Formula  Symmetry  Case  Method  Remark  Result
α-quartz SiO₂  -  Zr substituting for Si next to S substituting for O (Zr(Si)–S(O)), ground-state configuration in each charge state  HSE06  the supercell may bias an open shell's anisotropy; not checked against measurements  change in formation energy at a hydrostatic volume change of -1.5% (charge +1, Fermi level at the valence band top) 76 meV; change in formation energy at a hydrostatic volume change of +1.5% (charge +1, Fermi level at the valence band top) -62 meV; change in formation energy at -2% biaxial strain in the (001) plane (charge +1, Fermi level at the valence band top) 200 meV; change in formation energy at +2% biaxial strain in the (001) plane (charge +1, Fermi level at the valence band top) -112 meV; change in formation energy at -1% strain under uniaxial stress along [100] in the most favourable orientation (charge +1, Fermi level at the valence band top) -40 meV; change in formation energy at +1% strain under uniaxial stress along [100] in the most favourable orientation (charge +1, Fermi level at the valence band top) -74 meV
β-Ga2O3  C2/m  C on O's site, threefold (two tetrahedral Ga neighbors) O site, charge -1, 1 unpaired electron, no free-carrier scattering, 1e20 defects/cm³  PBEsol (partly with r2SCAN force constants) + T-matrix and Boltzmann transport  the same calculation in r2SCAN missed its lab check on dopants that give free carriers; the defect's scattering is probably a little low; leaves out scattering by the defect's spin or reorientation  mean phonon-defect scattering rate (1.5 THz) 0.47 ns⁻¹; mean phonon-defect scattering rate (2 THz) 2.1 ns⁻¹; mean phonon-defect scattering rate (3 THz) 16 ns⁻¹; mean phonon-defect scattering rate (4 THz) 38 ns⁻¹; mean phonon-defect scattering rate (6 THz) 36 ns⁻¹
homogeneous gas reaction in which RhCl₃ oxidatively adds Si₂H₆ to afford Rh(SiH₃)₂Cl₃  -  -  transition-state theory with Eckart tunneling on CCSD(T)//ωB97X-D3(BJ)  the same calculation in ωB97M-V missed its lab check on rates; in ωB97M-V at 300 °C it's limited by collisions, so only an upper bound; a ground state's spin is unsure; one step's saddle wasn't found in DFT; needs a change of spin, so may be far slower; overstated, as the saddle lies below the reactants; may be far slower at low pressure; a path in another spin may be far faster; its basis overbinds saddles with such heavy atoms, so the barrier is probably too low  log10 of the rate constant in cm³ molecule⁻¹ s⁻¹ (100 °C, triplet path, high-pressure limit) -9.5; log10 of the rate constant in cm³ molecule⁻¹ s⁻¹ (200 °C, triplet path, high-pressure limit) -9.4; log10 of the rate constant in cm³ molecule⁻¹ s⁻¹ (300 °C, triplet path, high-pressure limit) -9.4; log10 of the rate constant in cm³ molecule⁻¹ s⁻¹ (400 °C, triplet path, high-pressure limit) -9.4
freestanding HfO₂ membrane with (010) faces and 6 cation layers, derived from the polar oIII polymorph (Pca2_1)  -  polar axis c, 2×1 cell, bare, doped with 2 Al for Hf and 1 O vacancy per 53 Å² cell, dopants in the outermost cation layer at the face with the higher vacuum level before doping  r2SCAN+rVV10  not checked against measurements  solution energy (taking up corundum and giving off monoclinic HfO2) 0.147 eV per Al; change on doping in the vacuum-level step (face with the higher vacuum level before doping minus face with the lower vacuum level before doping) -0.27 eV
adsorbed HCOOH on the rhodium (211) surface already bearing 1.7 methylcyclopentadienyl groups per square nanometer  -  cell cross-section 1.78 nm^2  optB88-vdW//rev-vdW-DF2  the same calculation in rev-vdW-DF2 missed its lab check on clean surfaces; the layer has a lower arrangement that the search missed  adsorption energy (negative if bound) -1.08 eV
adsorbed Al(C₂H₅)₂F on Al-terminated Ni₂Al₃(101̄1)  -  -  rev-vdW-DF2  -  zero-point energy change on adsorption -0.01 eV; net Bader charge on the adsorbate -0.42 e; work function change on adsorption (one adsorbate per 1.21 nm²) 0.25 eV; highest harmonic wavenumber of the adsorbate 2970 cm-1
SiH₃SiH_ad → SiH₃_ad + SiH_ad on ZrSi₂(021) (Si-term., c < a < b)  -  -  harmonic transition-state theory on r2SCAN+rVV10//rev-vdW-DF2  the same calculation in rev-vdW-DF2 missed its lab check on barriers; the barrier may be far too high, as the path may not begin at the reactant's lowest pose; the path may not begin at the reactant's pose  log10 of the backward rate constant in s⁻¹ (300 °C, per site at unit coverages) 0.6
amorphous 1:2:1 indium-gallium-zinc oxide  -  O atom (neighbours Ga at 1.83 Å (which has 5 O), Ga at 1.89 Å (5 O), Zn at 1.98 Å (4 O); 2.36 Å from the defect) at an O vacancy with one H 2.3 Å away (charge -1; as H on metal; the missing O was bonded to 1 In, 2 Ga and 1 Zn; the metals nearest to the vacant site are Ga at 1.6 Å, In at 1.7 Å, Ga at 2.5 Å, Zn at 2.6 Å and In at 3.7 Å)  LAK on r2SCAN geometries  such values missed their lab check; a learned potential made the glass; metals trap two of the electrons, and in HSE06 such forms are almost never as stable as charge +1  quadrupole coupling C_Q of ¹⁷O 4.30 MHz; field-gradient asymmetry η 0.38
x = 1.75 composition of a-SiOₓ modeled by Si₄₀O₇₀  -  reaction Si-Si + H2 → Si-H + H-Si of one molecule with one Si-Si bond, at one 2.33 Å bond picked for a low transition state and as typical, with the attacked Si bonded to 3 O and 1 Si, and the leaving Si to 2 O and 2 Si at angles of 103°, 113° and 114° to the bond  r2SCAN on r2SCAN+rVV10 geometries  the same calculation in r2SCAN+rVV10 missed its lab check on reaction energies; the glass is a bond-switching model  reaction energy (from the free gas and the empty glass, negative if favourable) 0.55 eV
ordered Hf₀.₅Zr₀.₅O₂  Pc, No. 7  Sc substituting for Hf next to Al substituting for Zr (Sc(Hf)–Al(Zr)), polar orthorhombic phase, Hf and Zr in alternate (001) planes, charge -1, spin 1/2, about C1 symmetry, nucleus: Zr with 7 O at 2.03 to 2.31 Å, 4.72 Å from the atom with the most spin  PBEsol on HSE06 geometries  this charge is never the stable one  quadrupole coupling eQVzz/h of ⁹¹Zr 24.1 MHz; net spin on the atom (in its Voronoi cell) 0.001 electrons
the reaction Al(C2H5)2(Cp)* → Al(C2H5)2* + (Cp)* on Al-terminated θ-CuAl2(001)  -  -  optB88-vdW//rev-vdW-DF2  the same calculation in rev-vdW-DF2 missed its lab check; an adsorbate's ring lies on the surface, and has nearly left its metal  activation barrier from the adsorbed reactant 0.18 eV
surface reaction CH₃CH₂CH₃_ads → CH₃CHCH₃_ads + H_ads on Ti₅Si₃(0001), Si/Ti termination  -  -  harmonic transition-state theory on RPBE//rev-vdW-DF2  the program warned about an electronic state; the reactant is unbound in this method, so this means little  log10 of the forward rate constant in s⁻¹ (200 °C) 5.6; log10 of the forward rate constant in s⁻¹ (300 °C) 6.7; log10 of the forward rate constant in s⁻¹ (400 °C) 7.6
amorphous In-Ga-Zn oxide (In:Ga:Zn = 3:1:1)  -  O atom (bonded to 3 In; 3.21 Å from the defect) at interstitial H (charge -1; as H on metal; nearest metals Zn at 1.7 Å, In at 1.8 Å, Zn at 2.8 Å, Ga at 3.1 Å and In at 3.2 Å)  LAK on r2SCAN geometries  such values missed their lab check; a learned potential made the glass; usually not the lowest form at this charge  quadrupole coupling C_Q of ¹⁷O 4.89 MHz
amorphous 1:3:6 indium-gallium-zinc oxide  -  O atom (bonded to 1 Ga and 2 Zn; 3.77 Å from the defect) at an O vacancy holding one H (charge +1; as H on metal; the missing O was bonded to 4 Zn; nearest metals Zn at 2.0 Å, Zn at 2.0 Å, Zn at 2.9 Å, Zn at 2.9 Å and Zn at 3.3 Å)  HSE06 on r2SCAN geometries  such values missed their lab check; a learned potential made the glass  quadrupole coupling C_Q of ¹⁷O 5.20 MHz
aqueous cleavage of the Si-O bond of Si(OH)2-O in the ring Si(OH)2O(SiH2O)3 (a cluster model of SiO2) by HF2⁻ with NH4⁺  -  3 more waters included explicitly, 1 mol dm⁻³ etchant with its components already associated, proceeds associatively  r2SCAN-D4/SMD//B3LYP-D4  this method missed its lab check; the change with temperature is unreliable  log10 of the Eyring rate per bond in s⁻¹ (80 °C, 1 mol/L of preassociated etchant) 5.2
clean (1̄11) face of ZrO₂ in the monoclinic phase  -  surface Zr atom (bonded to 6 O, and to C of the adsorbate; 1.3 Å below the adsorbate-free surface's top heavy atom; one of 3 alike) beside intact adsorbed MgCp2, adsorption density 0.75 nm⁻²  r2SCAN on r2SCAN+rVV10 geometries  partly dissociated, with a bond stretched by over 18%  Bader charge of Zr (ground state) 2.62 e; Bader charge of Zr (with the core hole, counting its charge) 2.61 e; range of the initial-state Zr 3d5/2 shifts over the like atoms (highest less lowest) 0.33 eV
Cl-saturated Ge(111) (one Cl bonded to each top Ge atom) after 4.8 Cl per nm² has been adsorbed  -  reaction HCl(g) → Cl(surface) + 1/2 H2(g), 1.25 nm^2 surface supercell  r2SCAN+rVV10  this method missed its lab check on metals; a rebuilt layer, which a real surface needn't reach  mean reaction energy (from zero up to this coverage) -0.06 eV
amorphous In-Zn oxide (In:Zn = 1:1)  -  In atom (bonded to 6 O; 2.87 Å from the defect) at interstitial H (charge -1; as a hydroxyl; nearest metals In at 2.6 Å, Zn at 2.6 Å, In at 2.6 Å, In at 2.9 Å and Zn at 2.9 Å)  r²SCAN  such values missed their lab check, which had only other elements; a learned potential made the glass; metals trap two of the electrons, and in HSE06 such forms are almost never as stable as charge +1; includes a lasting rearrangement of the glass  quadrupole coupling C_Q of ¹¹⁵In -206 MHz; field-gradient asymmetry η 0.89
GaN  -  Os substituting for Ga (Os(Ga)), charge 0, spin 1/2, about Cs symmetry, nucleus: Ga with 4 N at 1.95 to 1.96 Å, 3.19 Å from the atom with the most spin, mean of 2 alike  r2SCAN on HSE06 geometries  -  quadrupole coupling eQVzz/h of ⁶⁹Ga -3.11 MHz; net spin on the atom (in its Voronoi cell) 0.005 electrons
ordered AlSb₀.₁₂₅As₀.₈₇₅  F4̄3m, No. 216  Ir substituting for Al (Ir(Al)), ordered-alloy host, Wyckoff position 16e, coordinated by 3 As and 1 Sb (mean bond length 2.49 Å), growth limit most favourable to the defect, Δμ(Ir) = -1.58 eV, Δμ(Al) = -0.53 eV vs. the elemental phases  r2SCAN with HSE06 band edges  not checked against measurements  formation energy with Fermi level at valence band top (charge +2) 2.70 eV; formation energy with Fermi level at valence band top (charge +1) 2.96 eV; formation energy with Fermi level at valence band top (charge 0) 3.74 eV; formation energy with Fermi level at valence band top (charge -1) 5.09 eV; formation energy with Fermi level at valence band top (charge -2) 7.05 eV; formation energy with Fermi level at valence band top (charge -3) 8.94 eV
third transition state in the aqueous cleavage of the Zn-O bond of Zn(OH)(H2O)2-OSn(OH)3 (a cluster model of an oxide of In, Ga, Zn or Sn, such as IGZO or ITO) by oxalic acid  -  3 further explicit waters, etchant at 1 mol/L, a path on which the metal first binds the new group; at this point: Zn-O breaks  B3LYP-D4/C-PCM  -  magnitude of the imaginary frequency 56 cm-1
bare Ru(0001)  -  ordered monolayer of the carboxylic acid C19H38O2 (R-COOH → RCOO* + ½ H2, R = octadecyl), 3.97 molecules per nm², 1 per cell  rev-vdW-DF2  not checked against measurements  reaction energy per molecule (from the uncoated surface and the gas, negative if favourable) -2.77 eV; reaction energy per area (from the uncoated surface and the gas, negative if favourable) -11.0 eV/nm²; work function of the uncoated surface 5.37 eV
ZnS in the cubic F-43m structure with 1.56% of the S atoms replaced by Br (4.0×10²⁰ cm⁻³)  -  periodic dopants in charge state q = 0, undoped lattice parameters from r2SCAN, w/o SOC  LAK on r2SCAN geometries  not checked against measurements  dopant scattering potential for electrons (rms matrix element times cell volume, between states 0.51 Å⁻¹ apart and 0.81 eV from the band edge) 83 eV Å³
underdense amorphous InGaZnO₄ of density 5.53 g/cm³  -  Ga atom (bonded to 4 O; 3.90 Å from the defect) at an O vacancy with one H 2.7 Å away (charge -1; as H on metal; the missing O was bonded to 2 In and 1 Zn; the metals nearest to the vacant site are Zn at 1.7 Å, In at 1.7 Å, In at 2.3 Å, Zn at 3.2 Å and In at 3.3 Å)  r²SCAN  not checked against measurements; a learned potential made the glass; metals trap two of the electrons, and in HSE06 such forms are almost never as stable as charge +1; without the cell's charged background, about 0.2 eV higher per unit of positive charge; with the core hole its sign may differ  initial-state Ga 1s binding-energy shift (relative to its element's mean in the defect-free film) -0.15 eV; initial-state Ga 1s binding-energy shift (relative to the same atom without the defect) -0.03 eV
amorphous Ga-Zn-O with Ga:Zn = 1:2  -  O atom (bonded to 4 Zn; 3.52 Å from the defect) at interstitial H (charge -1; as H on metal; nearest metals Zn at 1.7 Å, Ga at 1.7 Å, Zn at 2.7 Å, Zn at 3.0 Å and Zn at 3.1 Å)  HSE06 on r2SCAN geometries  such values missed their lab check; a learned potential made the glass; usually not the lowest form at this charge  quadrupole coupling C_Q of ¹⁷O -1.94 MHz
Si dangling bond (backed by two Si and one O) with added S near the interface of SiO2 on Si0.75Ge0.25(001) strained to Si  -  0.8 Å deep in Si₀.₇₅Ge₀.₂₅, measured from interface 2  HISS  one site in one model; a lower structure may be missing; the passivant also bonds to other atoms; the same calculation in HSE06 missed its lab check  transition level above valence band of Si0.75Ge0.25 (+1/-1) 0.59 eV
amorphous 1:3:2 indium-gallium-zinc oxide  -  O atom (bonded to 2 Ga and 1 Zn; 2.63 Å from the defect) at interstitial H (charge -1; as H on metal; nearest metals Zn at 1.8 Å, In at 2.0 Å, Zn at 2.6 Å, Ga at 2.8 Å and Ga at 2.9 Å)  r²SCAN  not checked against measurements; a learned potential made the glass; usually not the lowest form at this charge; without the cell's charged background, about 0.2 eV higher per unit of positive charge; with the core hole its sign may differ  initial-state O 1s binding-energy shift (relative to its element's mean in the defect-free film) 0.22 eV; initial-state O 1s binding-energy shift (relative to the same atom without the defect) -0.21 eV
CoSi₂  Fm3̄m, No. 225  brittle cleavage along a (111) sheet of Ge solutes occupying Si lattice sites, fluorite (C1) structure, 2.05 Ge atoms/nm², i.e. 1 per 4 primitive cells of the cleavage plane, no net charge in the cell, fracture between atomic planes separated by 1.53 Å, both surfaces terminated by Si  r²SCAN  -  traction (at a rigid opening of 0.25 Å) 25.8 GPa; traction (at a rigid opening of 0.41 Å) 28.6 GPa; traction (at a rigid opening of 0.45 Å) 28.6 GPa; traction (at a rigid opening of 0.65 Å) 25.8 GPa; traction (at a rigid opening of 0.9 Å) 20.2 GPa; traction (at a rigid opening of 1.4 Å) 8.00 GPa
amorphous In-Ga-Zn oxide (In:Ga:Zn = 2:1:1)  -  O atom (bonded to 1 In, 2 Ga and 1 Zn at 1.89 to 2.36 Å), defect-free, quenched sample 8  r²SCAN  such values missed their lab check; a learned potential made the glass  quadrupole coupling C_Q of ¹⁷O -3.48 MHz; field-gradient asymmetry η 0.58
an isolated pair of neutral Os and Hg atoms  -  lowest electronic state found, relative to the separate atoms  scalar-relativistic Hartree-Fock  not checked against measurements; lacks spin-orbit coupling, which matters here  interaction energy (1.2 Å apart) 141.7 eV; interaction energy (1.3 Å apart) 94.48 eV; interaction energy (1.4 Å apart) 64.15 eV; interaction energy (1.5 Å apart) 44.16 eV; interaction energy (1.6 Å apart) 30.84 eV; interaction energy (1.8 Å apart) 14.44 eV
perovskite-type NaTaO₃  -  biaxially strained (110) film, ε = 0%, space group P1̄  PBEsol  not checked against measurements  strain energy relative to the stress-free cell 0.6 meV per formula unit; mean in-plane stress (positive if tensile) 0.0 GPa
GaAs  -  B substituting for Ga next to an As-on-Ga antisite (B(Ga)–As(Ga)), charge +1, Cs symmetry, local vibrational mode: the 2nd highest of 3  RPBE at r2SCAN's lattice  -  harmonic wavenumber (64-site cell, one k-point) 503 cm-1